Calculated properties

crystal  case  theory  remark  molecular adsorption energy (negative if bound) [eV]
amorphous Si3N4 surface with 4.3 NH2 nm⁻² and 4.3 NH nm⁻²  bis(ethylcyclopentadienyl)ruthenium adsorbed on a full inhibitor layer of HCOOH (bound by HCOOH + NH2* → CHO2* + NH3; 4.3 per nm²), less one molecule per cell,, 1.16 nm² cell  r2SCAN+rVV10  not checked against measurements; crowded by its periodic images; one patch of a glass that a learned potential made; the slab has a lower form  -1.04